Simulation summary

When ordered CuGaSe₁.₅S₀.₅ in C2 is calculated with r²SCAN shifted to the HSE06 gap, the calculated onset above band gap is 0.11 eV, the onset of direct absorption at 10 per μm is 2.71 eV, the direct absorption at 589 nm is 4.9 per μm and the efficiency of an ideal solar cell 0.5 μm thick by direct absorption is 28.2 %. We ran r²SCAN+rVV10 shifted to the HSE06 gap on C₂₆H₂₂Cu₃N₈O₁₀ in P1̄ and found that its calculated onset above band gap is 0.25 eV, its onset of direct absorption at 10 per μm is 2.85 eV, its direct absorption at 589 nm is 0.00 per μm and its efficiency of an ideal solar cell 0.5 μm thick by direct absorption is 6.9 %. When NbOTe₄Cl₄ in P1̄ is calculated with r²SCAN+rVV10 shifted to the HSE06 gap, the calculated onset above band gap is 0.05 eV, the onset of direct absorption at 10 per μm is 1.85 eV, the direct absorption at 589 nm is 16 per μm and the efficiency of an ideal solar cell 0.5 μm thick by direct absorption is 31.4 %. We ran r²SCAN+rVV10 shifted to the HSE06 gap on CaBi₂S₄ in R3̄m and found that its calculated onset above band gap is 0.38 eV, its onset of direct absorption at 10 per μm is 2.84 eV, its direct absorption at 589 nm is 0.31 per μm and its efficiency of an ideal solar cell 0.5 μm thick by direct absorption is 15.9 %. When C₁₂H₁₄Cl₂N₄Pd₂ in P2₁/c is calculated with r²SCAN+rVV10 shifted to the HSE06 gap, the calculated onset above band gap is 0.21 eV, the onset of direct absorption at 10 per μm is 2.23 eV, the direct absorption at 589 nm is 0.00 per μm and the efficiency of an ideal solar cell 0.5 μm thick by direct absorption is 15.9 %. We ran r²SCAN+rVV10 shifted to the HSE06 gap on C₁₄H₁₄N₄O₃ in P1̄ and found that its calculated onset above band gap is 0.07 eV, its onset of direct absorption at 10 per μm is 2.90 eV, its direct absorption at 589 nm is 0.00 per μm and its efficiency of an ideal solar cell 0.5 μm thick by direct absorption is 10.6 %. We ran r²SCAN shifted to the HSE06 gap on TlCaBiO₄ in Imma and found that its calculated onset above band gap is 0.59 eV, its onset of direct absorption at 10 per μm is 3.19 eV, its direct absorption at 589 nm is 0.00 per μm and its efficiency of an ideal solar cell 0.5 μm thick by direct absorption is 6.6 %. When SrAgSeBr in R3̄m is calculated with r²SCAN+rVV10 shifted to the HSE06 gap, the calculated onset above band gap is 0.02 eV, the onset of direct absorption at 10 per μm is 3.67 eV, the direct absorption at 589 nm is 0.00 per μm and the efficiency of an ideal solar cell 0.5 μm thick by direct absorption is 12.1 %. When CuIrS₂ in R3̄m is calculated with r²SCAN shifted to the HSE06 gap, the calculated onset above band gap is 0.28 eV, the onset of direct absorption at 10 per μm is 2.56 eV, the direct absorption at 589 nm is 0.00 per μm and the efficiency of an ideal solar cell 0.5 μm thick by direct absorption is 13.8 %. We ran r²SCAN shifted to the HSE06 gap on Ac₂TiP₂N₆ in R3̄m and found that its calculated onset above band gap is 0.30 eV, its onset of direct absorption at 10 per μm is 3.17 eV, its direct absorption at 589 nm is 0.00 per μm and its efficiency of an ideal solar cell 0.5 μm thick by direct absorption is 11.5 %. We ran r²SCAN+rVV10 shifted to the HSE06 gap on Rb₃BAsP in Cc and found that its calculated onset above band gap is 0.38 eV, its onset of direct absorption at 10 per μm is 2.80 eV, its direct absorption at 589 nm is 0.00 per μm and its efficiency of an ideal solar cell 0.5 μm thick by direct absorption is 8.2 %. We ran r²SCAN+rVV10 shifted to the HSE06 gap on Cs₂SrCdSb₂ in Pmc2₁ and found that its calculated onset above band gap is 0.16 eV, its onset of direct absorption at 10 per μm is 1.94 eV, its direct absorption at 589 nm is 13 per μm and its efficiency of an ideal solar cell 0.5 μm thick by direct absorption is 25.3 %. When Na₃MnNp₂Se₆ in C2/m is calculated with r²SCAN+rVV10 shifted to the HSE06 gap, the calculated onset above band gap is 0.09 eV, the onset of direct absorption at 10 per μm is 1.60 eV, the direct absorption at 589 nm is 3.2 per μm and the efficiency of an ideal solar cell 0.5 μm thick by direct absorption is 28.9 %. When In₃CrF₆ in R3̄ is calculated with r²SCAN+U shifted to the HSE06 gap, the calculated onset above band gap is 0.03 eV, the onset of direct absorption at 10 per μm is 2.52 eV, the direct absorption at 589 nm is 0.00 per μm and the efficiency of an ideal solar cell 0.5 μm thick by direct absorption is 19.3 %. We ran r²SCAN shifted to the HSE06 gap on LaMnInS₃ in Pnma and found that its calculated onset above band gap is 0.08 eV, its onset of direct absorption at 10 per μm is 2.64 eV, its direct absorption at 589 nm is 0.00 per μm and its efficiency of an ideal solar cell 0.5 μm thick by direct absorption is 18.5 %. When Na₄TbY₃Te₈ in R3̄m is calculated with r²SCAN+rVV10 shifted to the HSE06 gap (remark: 4f levels left out), the calculated onset above band gap is 1.02 eV, the onset of direct absorption at 10 per μm is 2.94 eV, the direct absorption at 589 nm is 0.0076 per μm and the efficiency of an ideal solar cell 0.5 μm thick by direct absorption is 4.2 %. When YZn₃P₃ in P6₃/mmc is calculated with r²SCAN shifted to the HSE06 gap, the calculated onset above band gap is 1.28 eV, the onset of direct absorption at 10 per μm is 2.41 eV, the direct absorption at 589 nm is 1.8 per μm and the efficiency of an ideal solar cell 0.5 μm thick by direct absorption is 5.7 %. When GdS₂Br₂ in P1̄ is calculated with r²SCAN+rVV10 shifted to the HSE06 gap, the calculated onset above band gap is 0.05 eV, the onset of direct absorption at 10 per μm is 3.23 eV, the direct absorption at 589 nm is 0.00 per μm and the efficiency of an ideal solar cell 0.5 μm thick by direct absorption is 8.2 %. We ran r²SCAN shifted to the HSE06 gap on SmMnSbO in P4/nmm (remark: 4f levels left out) and found that its calculated onset above band gap is 0.44 eV, its onset of direct absorption at 10 per μm is 2.27 eV, its direct absorption at 589 nm is 6.1 per μm and its efficiency of an ideal solar cell 0.5 μm thick by direct absorption is 19.9 %. When FeAs₂O in Pmc2₁ is calculated with r²SCAN+rVV10 shifted to the HSE06 gap, the calculated onset above band gap is 0.24 eV, the onset of direct absorption at 10 per μm is 2.01 eV, the direct absorption at 589 nm is 17 per μm and the efficiency of an ideal solar cell 0.5 μm thick by direct absorption is 24.1 %. When Ba₂Mg₂Sb₃ in C2/m is calculated with r²SCAN+rVV10 shifted to the HSE06 gap, the calculated onset above band gap is 0.22 eV, the onset of direct absorption at 10 per μm is 1.74 eV, the direct absorption at 589 nm is 9.6 per μm and the efficiency of an ideal solar cell 0.5 μm thick by direct absorption is 19.1 %. When InAsSe₃S in P1 is calculated with r²SCAN+rVV10 shifted to the HSE06 gap, the calculated onset above band gap is 0.53 eV, the onset of direct absorption at 10 per μm is 2.59 eV, the direct absorption at 589 nm is 0.00 per μm and the efficiency of an ideal solar cell 0.5 μm thick by direct absorption is 10.0 %. We ran r²SCAN+U shifted to the HSE06 gap on SrLaTiO4 in Aem2 and found that its calculated onset above band gap is 0.40 eV, its onset of direct absorption at 10 per μm is 1.91 eV, its direct absorption at 589 nm is 28 per μm and its efficiency of an ideal solar cell 0.5 μm thick by direct absorption is 19.7 %. We ran r²SCAN+U shifted to the HSE06 gap on Na₂MnFeO₄ in P2/m and found that its calculated onset above band gap is 0.83 eV, its onset of direct absorption at 10 per μm is 2.96 eV, its direct absorption at 589 nm is 0.50 per μm and its efficiency of an ideal solar cell 0.5 μm thick by direct absorption is 13.8 %.